First-principles data

## HgIr<sub>2</sub>S<sub>4</sub> (#227)
DFT-HSE06 results
calculated band gap: 1.92 eV

## Sr<sub>3</sub>Sn (#62)
DFT-r2SCAN results
calculated density: 3.70 g/cm^3
formation energy with respect to competing phases: 51 meV per atom
cohesive energy: 2.67 eV per atom

## Mo2P (Pnnm), (421) surface
RPBE results
remark: on (421), next to Mo
ΔE‡(N<sub>2</sub>* dissociation, RPBE): 0.61 eV
DFT-RPBE energy of side-by-side N<sub>2</sub> dissociation products: -2.89 eV

## La<sub>3</sub>Si<sub>2</sub> (#127)
DFT-r2SCAN results
average volume per atom: 28.3 Å^3/atom

## SrWN<sub>2</sub> (#194)
DFT-HSE06 results
calculated band gap: 0.32 eV

## TiV<sub>2</sub>W (#225)
DFT-r2SCAN results
largest site-resolved magnetic moment: 1.05 Bohr magnetons
μ<sub>0M</sub>: 0.54 T
abs(P(E<sub>F</sub>)): 42 %
energetic preference for ferromagnetism over the lowest-lying alternative ordering: 23 meV per magnetic atom

## WCrSn (#139)
DFT-r2SCAN results
largest site-resolved magnetic moment: 1.56 Bohr magnetons
μ<sub>0M</sub>: 0.00 T
abs(P(E<sub>F</sub>)): 0.00 %
energetic preference for ferromagnetism over the lowest-lying alternative ordering: -59.6 meV per magnetic atom

## Ba<sub>5</sub>Ge<sub>3</sub> (#130)
DFT-PBEsol results
bulk modulus: 26 GPa